DFT results

compound	system	method	average electron effective mass [mₑ]	experimental value
cubic potassium tantalate	ε_biax = -3.6% in the (001) plane	RPBE	0.39	unstrained KTaO3 (perovskite, Pm-3m): electron mass 0.8 m_e (density-of-states, Seebeck coefficient)